Computed values

[transition-state theory with Eckart tunneling on ωB97M-V//ωB97X-D3(BJ)] gas-phase ligand exchange Ti(CH3)2Cp2 + AlH3 → TiH(CH3)2Cp + AlH2Cp (remark: not checked against measurements): log10(k∞/k_coll) at 100 °C = -10.8, log10(k∞/k_coll) at 200 °C = -9.6, log10(k∞/k_coll) at 300 °C = -8.7, log10(k∞/k_coll) at 400 °C = -8.1
[r2SCAN-D4/SMD//B3LYP-D4] aqueous Si-Si bond cleavage of SiH(OH)-Si by water with H3PO4 assisting, ten-atom silicon cage capped with H, edge site, as on the (100) face (cluster model), with 3 extra explicit water molecules and 1 M etchant, via a direct route with no adduct, other than the lowest route identified (remark: this method missed its lab check): overall free-energy barrier ΔG‡ (25 °C, largest climb from the reactants or any earlier minimum) = 96.3 kJ/mol
[TASK on r2SCAN geometries] Mg-substituted GaAlAs2 (P-4m2, 3.12% of Ga atoms replaced, dopant density 3.4×10²⁰ cm⁻³), long-range-ordered alloy, regularly spaced neutral dopants, constrained to the pristine r2SCAN cell, no SO coupling (remark: the same calculation in HSE06 missed its lab check): hole optical effective mass = 0.493 m₀, bare free-carrier plasmon energy = 0.978 eV
[r2SCAN + one-dimensional multiphonon theory with HSE06 coupling] 4H-silicon carbide in P63mc, no. 186, vacancy on the carbon sublattice neighboring a nitrogen-for-carbon substitution (VC–NC), hexagonal and quasi-cubic C sites, net spin 0 μB at charge +1 and 1 μB at charge 0, metastable configuration at charge 0 (remark: the carrier changes its orbital on the way; other routes probably dominate; such values missed their lab check badly, and real capture can be far faster): direct non-radiative multiphonon capture cross-section for holes at 300 K, defect initially in charge state 0 = 1.3e-19 cm²
[optB88-vdW//rev-vdW-DF2] conversion of SiH3N(C(CH3)(NCH(CH3)2))(CH(CH3)2) adsorbed on Co(0001) into surface-bound SiH2N(C(CH3)(NCH(CH3)2))(CH(CH3)2) and one hydrogen adatom (remark: the same calculation in rev-vdW-DF2 missed its lab check; the path may rise further; it probably has a faster way to split; only an estimate, as no saddle converged; further bonds break past the saddle): transition-state energy referenced to the vapour-phase reactant = -0.58 eV
[LDA] perovskite SrHfO3 with 1 La for Sr and 1 Li for Sr in 8 formula units, lowest arrangement found, stress-free, space group Pm (remark: not checked against measurements): theoretical Eg = 4.28 eV
[DD-r2SCAN] silicon (Si), cobalt in an interstitial position neighboring carbon at a substitutional site (Co_{i}–C_{Si}), total magnetization (μB): 2 for q = +1, 1 for q = 0 (remark: the pair isn't bound at some charges): configuration-coordinate difference ΔQ between the q = +1 and q = 0 equilibrium geometries = 2.37 amu^½ Å, maximum displacement of any atom between the q = +1 and q = 0 geometries = 0.18 angstrom
[r2SCAN molecular dynamics] AlAs in F-43m, recoiling As atom, bonded to 4 Al, 144-atom cell at 0 K, kicked about 3° off [100], 52° from pointing at a bonded neighbour, on a line that passes 1.9 Å from the Al atom 4.3 Å ahead (remark: not checked against measurements): displacement threshold energy Ed for creating a stable defect of any kind = 12.5 eV
[RPBE-D3//r2SCAN+rVV10] MgCp2 adsorbed on bare β-Ga2O3(010), adsorbed as the whole molecule, 0.73 per square nanometre (remark: not checked against measurements; partly dissociated, with a bond stretched by over 18%; the surface is metastable, as it has a lower form; a bond of the surface opens): electronic adsorption energy ΔE_ads, exothermic negative = -4.06 eV
[r2SCAN] zircon-type hafnium orthosilicate, vacancy on the oxygen sublattice neighboring a titanium-for-hafnium substitution (VO–TiHf), most favourable atomic arrangement for each defect charge (remark: not checked against measurements): relaxation volume ΔV_rel of the 0 charge state = -9.2 Å^3, biaxial strain coefficient of the formation energy, (001) plane, tensile strain positive, charge state q = 0 = 166 meV/%, minimum ∂E_form/∂ε over orientations, uniaxial tension along [100] with lateral relaxation, charge state 0 = 69 meV/%, highest slope of formation energy vs. tensile strain among defect orientations, uniaxial stress along [100], charge 0 = 89 meV/%
[optB88-vdW//rev-vdW-DF2] the reaction Al(N(CH3)2)(iPr-amd)* → Al(N(CH3)2)* + iPr-amd* on Al/Cu-terminated η2-CuAl(001) (axes b < c < a), iPr-amd: N,N'-diisopropylacetamidinate (remark: this method puts whole depositions too far uphill): surface reaction energy ΔE, each adsorbate in its own cell = -0.24 eV
[LAK with a full core hole on r2SCAN geometries] amorphous In-Zn-O with In:Zn = 5:1, O atom (neighbours In at 2.14 Å (which has 6 O), In at 2.16 Å (5 O), In at 2.16 Å (6 O), In at 2.32 Å (6 O)), pristine structure from quench run 1, 1 eV line broadening, absolute energy scale set by the measured peak of ZnO (remark: such values missed their lab check; a learned potential made the glass): oxygen K-edge photoabsorption onset (defined by σ reaching 0.25 Mb) = 531.43 eV, center of gravity of the O K-edge absorption from 528 to 548 eV = 538.25 eV, O K-edge XANES peak energy (peak 1 of 4) = 533.3 eV, O K-edge NEXAFS peak energy (2nd peak out of 4) = 536.9 eV, O K-edge XANES peak position (peak 3 of 4) = 539.0 eV, position of the 4th of 4 absorption peaks at the O K edge = 544.1 eV
[PBEsol on HSE06 geometries] wurtzite AlN in P63mc, Li on Al's site next to Mg on Al's site, charge -1, spin 1, about Cs symmetry, nucleus: Al with 4 N at 1.85 to 1.91 Å, 1.85 Å from the atom with the most spin, mean of 2 alike: aluminum-27 nuclear quadrupole coupling eQV_zz/h = 4.46 MHz, Voronoi atomic spin population ρ = 0.002 electrons
[r2SCAN+rVV10] polar orthorhombic (Pca21) HfO2 with Si on 6.25% of the cation sites and Ti on 6.25% of the cation sites, stress-free, one quasi-random Hf28Si2Ti2O64 cell, uniform polarization reversal through the tetragonal structure (remark: not checked against measurements; the polar phase is strongly distorted; the tetragonal structure is distorted): polarization reversal barrier = 25.8 meV per formula unit, reaction energy of polarization switching, E_final − E_initial, without dopant rearrangement = 18.5 meV per formula unit, Ps along c (ΔP/2) = 33.7 μC cm⁻²
[rev-vdW-DF2] Cl adatom on O-precovered, Si-terminated Mo3Si(110) (17.0 O/nm²), simulation cell of 1.35 nm² in the surface plane (remark: the surface itself rearranges; the layer rearranges into a lower form than its reference; an adsorbed state may be short-lived; the layer has a lower arrangement that the search missed; the search may have missed a lower arrangement of the layer; may include a further rebuilding of the surface): shortest interfacial Cl–Si bond, adsorbate Cl to surface Si = 2.02 angstrom
[harmonic transition-state theory on RPBE//rev-vdW-DF2] reaction Ti(CH3NCH2)(N(CH3)2)2(Cp)* → Ti(N(CH3)2)2(Cp)* + CH3NCH2* on Si/Ti-terminated C54-TiSi2(131) (axes a < b < c) (remark: the barrier may be too low, as DFT didn't follow the whole path; an earlier saddle may be higher): log10 of the backward rate constant in site⁻¹ s⁻¹ at 300 °C and unit coverages = -5.8
[rev-vdW-DF2] atomic nitrogen on Rh(100), least strongly bound atom of the N adlayer (5.2 nm⁻², 3 per cell), lowest-energy site, other adatoms remaining on the surface: height of N relative to the top atomic plane of the clean surface = 0.82 angstrom, d_min(N–Rh) = 2.01 angstrom, r(N···N) to the closest other N in the layer = 3.81 angstrom, Bader charge on N = -0.76 e
[r2SCAN+rVV10] six-coordinate site of α-AlF3(01-12), reaction Al* + 3 F* + 2 Al(CH3)3(g) → Al vacancy + 3 AlF(CH3)2(g) at a top Al atom (originally bonded to 6 F), lateral cell area of 1.92 nm² (remark: this method missed its lab check on which materials etch): net reaction energy per atom removed = 5.22 eV
[HSE06 + one-dimensional multiphonon theory] IGZO (InGaZnO4) in P2/m, no. 10, vacancy on the oxygen sublattice (VO), cation-ordered structure, O site coordinated by 1 Ga + 3 In, average distance 2.15 Å, total magnetic moment 0 μB for q = +2 and 1 μB for q = +1, metastable configuration for q = +1 (remark: one charge is never the lowest (negative U); from an extrapolated curve; such values missed their lab check badly, and real capture can be far faster): direct multiphonon electron capture cross-section at 150 K, charge state +2 = 5.1e-14 cm²
[r2SCAN+rVV10] β-Si3N4(0001) with 6.0 NH2 and 6.0 NH per nm², etch step (*N)2(*NH)SiBr + H2O(g) → (*N)2(*NH)Si(OH) + HBr(g) (H2O replacing Br), 1.50 nm² cell: E_HOMO (slab, before reaction, vs. vacuum) = -4.57 eV, vacuum-referenced lowest unoccupied eigenvalue of the slab prior to the step = -0.64 eV, vacuum-referenced energy of the slab's highest occupied state after reaction and desorption of any volatile product = -4.24 eV, lowest unoccupied eigenvalue of the reacted slab, referenced to the vacuum level, with no gas-phase products present = -0.57 eV
[LAK on r2SCAN geometries] amorphous In-Ga-O with In:Ga = 1:1, O atom (bonded to 2 In and 1 Ga; 2.99 Å from the defect) at an O vacancy (charge 0; the missing O was bonded to 3 Ga; nearest metals Ga at 1.4 Å, Ga at 1.9 Å, Ga at 2.3 Å, In at 3.4 Å and Ga at 3.7 Å) (remark: such values missed their lab check; a learned potential made the glass): ¹⁷O quadrupole coupling C_Q (eQV_zz/h) = 4.29 MHz
[BEEF-vdW on rev-vdW-DF2 geometries] bare CoSi2(111), ending in a Si-Co-Si trilayer, ordered monolayer of the thiol C18H38S (R-SH → RS* + ½ H2, R = octadecyl), molecular coverage 4.1 nm⁻², 2 per periodic cell (remark: not checked against measurements): monolayer formation energy per molecule from the uncoated substrate and the vapor (negative values favorable) = -2.27 eV, bare-substrate work function = 5.37 eV
[binary-encounter-Bethe (BEB) theory on G0W0 levels//ωB97X-D3(BJ)] gaseous Se(SiH3)2, name: bis(silyl)selenium (remark: not checked against measurements): ionization rate constant Kiz for Maxwellian electrons at Te = 2 eV = 4.9e-16 m³/s, ionization rate constant Kiz for Maxwellian electrons at Te = 3 eV = 3.8e-15 m³/s, ionization rate constant Kiz for Maxwellian electrons at Te = 5 eV = 2.4e-14 m³/s, ionization rate constant Kiz for Maxwellian electrons at Te = 10 eV = 1.1e-13 m³/s
[transition-state theory on ωB97M-V//r2SCAN+rVV10] clean GaN(10-10), reaction N2H4(g) → NH2* + NH2* (dissociative adsorption; NH2 goes to the Ga atom and NH2 to the N atom) at two bonded surface atoms (bare Ga and bare N), 1.32 nm² cell (remark: r2SCAN+rVV10 missed its lab check on barriers; its electronic state is in doubt): log rate (base 10, s⁻¹ per free site) with the gas at 1 Torr as the initial state, at 700 °C = -4.4, log rate (base 10, s⁻¹ per free site) with the gas at 1 Torr as the initial state, at 900 °C = -2.9, log rate (base 10, s⁻¹ per free site) with the gas at 1 Torr as the initial state, at 1100 °C = -1.8, log10 of the rate constant in s⁻¹ from the adsorbed state at 700 °C = -2.6, log10 of the rate constant in s⁻¹ from the adsorbed state at 900 °C = 0.6, log10 of the rate constant in s⁻¹ from the adsorbed state at 1100 °C = 2.9
[DD-r2SCAN] zinc-blende ZnS in F-43m, no. 216, chromium-for-zinc substitution (CrZn), total magnetization (μB): 3 for q = +1, 4 for q = 0 (remark: from an extrapolated curve; such barriers missed their lab check, and real ones can be far lower): classical hole-capture energy barrier from the crossing of the configuration-coordinate curves, initial charge 0 = 0.22 eV
[r2SCAN+rVV10] short-circuited capacitor of tetragonal P4mm KNbO3(001) with Ni-terminated NiAl(001) electrodes, 16 cation planes thick, ending in NbO2 below and KO above, CsCl-type NiAl strained to fit the film, abrupt single-domain model, polarized toward the top interface, reached by spontaneous reversal from the opposite polarity, at the interface that the polarization points toward (remark: not checked against measurements): vertical distance between the outermost film cations and the electrode's surface plane = 2.36 angstrom, electrode rumpling (first atomic layer) = 0.34 angstrom, areal charge density σ of the nearer electrode half from Bader analysis = 0.64 e/nm², mean O Bader charge (outermost O sites of the film) = -1.16 e, maximum height of the film's O atoms above its outermost cation plane = 0.17 angstrom
[r2SCAN with a full core hole] amorphous In-Zn-O with In:Zn = 2:1, O atom (of those within 4 Å) whose 1s level changes most at an O vacancy (charge 0) (remark: such values missed their lab check; a learned potential made the glass; some sites may ionize in a larger cell; some sites aren't minima in HSE06; some sites include a lasting rearrangement of the glass): onset energy E_onset of the O K absorption edge at 0.25 Mb (average of 23 site values, 1 eV broadening, calibrated against the measured ZnO peak) = 531.11 eV, O K-edge XANES onset energy (minimum across 23 sites, 0.25 Mb cross-section criterion, 1 eV broadening, energy scale aligned with the measured ZnO peak) = 530.00 eV, maximum O K-edge absorption onset over 23 sites (cross-section threshold 0.25 Mb, 1 eV broadening, calibrated to the measured ZnO peak) = 532.20 eV, 1σ(E_onset) for O K-edge absorption over 23 sites = 0.46 eV, mean O K-edge NEXAFS onset of the 7 sites having 3 In as bonded neighbours (threshold of 0.25 Mb, spectra broadened by 1 eV and calibrated to the experimental peak of ZnO) = 530.73 eV, O K-edge absorption onset averaged over the 6 sites bonded to 3 In and 1 Zn (0.25 Mb threshold, 1 eV broadening, calibrated to the measured ZnO peak) = 531.56 eV
[rev-vdW-DF2//r2SCAN+rVV10] AgCl(100), reaction Ag* + Cl* + CO(g) → Ag vacancy + AgCl(CO)(g) at a top Ag atom (originally bonded to 4 Cl), lateral cell area of 1.81 nm² (remark: not checked against measurements; the whole slab distorted, so it may not be the real surface): net reaction energy per atom removed = 0.99 eV
[rev-vdW-DF2] Ru(0001), with a quarter layer of O in hcp hollows (2×2), band of the antisymmetric Ru-O stretch of O bonded to three Ru and Si (one mode per cell) at the reacting site after the step SiMe3(NMe2) → SiMe3* + NMe2*, 1.0 nm² cell (remark: not checked against measurements; the product may have lower forms): infrared band strength per cell for out-of-plane polarisation = 0.0 km/mol
[r2SCAN] α-Al2O3 in R-3c, Pt on Al's site, net spin 1 μB at charge 0 and 2 μB at charge -1 (remark: such energies were too low in their lab check): vertical emission energy for radiative electron capture at charge state 0 = 1.49 eV, optical ionization energy (vertical) for electron detrapping from charge -1 = 4.65 eV, vertical optical emission energy, defect to valence band, charge -1 before capture = 2.50 eV, optical ionization energy (vertical) for hole detrapping from charge 0 = 5.66 eV
[r2SCAN on HSE06 geometries] monoclinic HfO2 in P21/c, W on Hf's site next to Y on Hf's site, charge -1, spin 1, about C1 symmetry, nucleus: Hf with 7 O at 2.00 to 2.29 Å, 3.4 Å from the atom with the most spin: Voronoi atomic spin population ρ = 0.014 electrons
[r2SCAN ΔSCF on r2SCAN+rVV10 geometries] clean (010)-oriented NiSi surface (Pnma convention, b shorter than a and c), C atom (in C4H9S; bonded to 2 H, C and S) of reacted BuSH (split into C4H9S (on Si) and H (on Si)), θ = 0.89 nm⁻² (remark: not checked against measurements; the thin slab distorts; the surface is metastable, as it has a lower form; other products may be lower): core-level C 1s binding-energy shift (relative to C bonded to 2 H, C and S in gaseous BuSH, after adding the adsorbate-free surface's work function) = -1.67 eV, initial-state part of the C 1s shift (relative to C bonded to 2 H, C and S in gaseous BuSH, after adding the adsorbate-free surface's work function) = 1.02 eV, final-state (screening) part of the C 1s shift (relative to C bonded to 2 H, C and S in gaseous BuSH, after adding the adsorbate-free surface's work function) = -2.69 eV